Simulation summary

According to HISS, the (010) face of Ba3MgGe2 in Ibam (7.7 Å film) has an E_vac − E_VBM of 1.94 eV.
According to rev-vdW-DF2, the (010) face of ordered Sn0.2Ge0.8Te in Cm (6.3 Å film) has an E_vac − E_VBM of 4.68 eV.